DFT results

Q: What does HSE06+SOC give for holes in PaCl5 (C2/c)?
A: The Seebeck coefficient at 300 K and a carrier concentration of 1e+21 cm⁻³ is 77 μV/K.